Calculated properties

Compound  Space group  Theory  Remark  Result
Fe₄Al₃GaGe₄  I4mm  LDA  doubtful: it includes the strain energy of another functional's geometry  formation energy -0.31 eV/atom
Hf₄CN₃  Amm2  r²SCAN  -  formation energy -1.21 eV/atom
Ti₃MoIn₂  P4/mmm  GGA-PBEsol  doubtful  resistivity from phonons at 300 K (along c) 111.7 μΩ cm
ZrRuAg2  P4/mmm  PBEsol+DMFT  -  largest lasting moment of a d shell in the paramagnet 0.019 μB; largest instantaneous moment of a d shell 1.464 μB; mass enhancement of the quasiparticles 1.033